DFT results

PBEsol on HSE06 geometries run on alpha-Al2O3, La–vacancy defect pair (La_Al–Vac_O), charge +1, spin 1/2, about C1 symmetry, nucleus: Al with 5 O at 1.81 to 1.96 Å, with the most spin (remark: the isotropic part lacks core polarization) finished: isotropic hyperfine parameter a for ²⁷Al = 250 MHz, ²⁷Al anisotropic hyperfine constant b (A∥ = a + 2b) = 17.6 MHz
DD-PBE0 on HSE06 geometries run on wurtzite AlN (space group P6_3mc, hexagonal), substitutional Fe impurity at the Al site, charge -1, spin 2, about Cs symmetry, nucleus: Al with 4 N at 1.84 to 1.91 Å, 3.1 Å from the atom with the most spin, mean of 2 alike (remark: the isotropic part lacks core polarization) finished: isotropic hyperfine parameter a for ²⁷Al = 3.15 MHz, ²⁷Al anisotropic hyperfine constant b (A∥ = a + 2b) = 0.64 MHz
PBEsol on HSE06 geometries run on ZrHfO4 (space group Pc, monoclinic), Al–F defect pair (Al_Hf–F_O), polar orthorhombic phase, Hf and Zr in alternate (001) planes, charge +1, spin 1/2, on the O site with 2 Hf and 1 Zr at a mean 2.11 Å, about C1 symmetry, nucleus: Al with 5 O at 1.84 to 1.96 Å, part of the defect, 1.96 Å from the atom with the most spin (remark: a lower, rearranged state exists; the isotropic part lacks core polarization) finished: isotropic hyperfine parameter a for ²⁷Al = -22.8 MHz, ²⁷Al anisotropic hyperfine constant b (A∥ = a + 2b) = 0.69 MHz
HSE06 run on 4H-SiC, Al–Be defect pair (Al_Si–Be_Si), 4H polytype, charge 0, spin 1/2, on the hexagonal site of Si and the quasi-cubic site of Si, about Cs symmetry, nucleus: Al with 4 C at 1.95 to 2.08 Å, part of the defect, 4.46 Å from the atom with the most spin (remark: the ground state is unsure; may be spin-contaminated; the isotropic part lacks core polarization) finished: isotropic hyperfine parameter a for ²⁷Al = 23.3 MHz, ²⁷Al anisotropic hyperfine constant b (A∥ = a + 2b) = -8.02 MHz
HSE06 run on C (space group Fd-3m, cubic), Al–Al defect pair (Al_C–Al_C), charge +1, spin 1/2, about Cs symmetry, nucleus: Al with 6 C at 1.86 to 2.30 Å and 1 Al at 2.19 Å, part of the defect, 1.94 Å from the atom with the most spin (remark: the isotropic part lacks core polarization) finished: isotropic hyperfine parameter a for ²⁷Al = -72.9 MHz, ²⁷Al anisotropic hyperfine constant b (A∥ = a + 2b) = 15.2 MHz